compound, space group, method, remark, top optical phonon [cm⁻¹]
In₂PAs, P3m1, DFT-PBEsol, without LO-TO splitting, 301
Ga₆AlP₃As₄, R3m, PET-OMat-S (machine-learned potential), without LO-TO splitting, 368